Computed values

r2SCAN meta-GGA run on orthorhombic ZrSi₂ (zirconium disilicide) in #63, yttrium at the silicon position, energetically preferred site among the inequivalent ones finished: net Bader charge of yttrium = 1.16 e, local magnetic moment on Y = 0 μB, relaxation volume = 17.4 Å³, minimum Y-Si distance = 2.84 angstrom, minimum Y-Zr distance = 2.85 angstrom
r2SCAN meta-GGA run on HfZrO₄ (HZO) in #7, pair made of yttrium at the hafnium position and a hydrogen interstitial defect, polar orthorhombic phase, Hf and Zr in alternate (001) planes, charge -2, atom: Y with 7 O at 2.23 to 2.43 Å and 1 H at 2.38 Å, part of the defect finished: net Bader charge on Y in the ground state = 2.23 e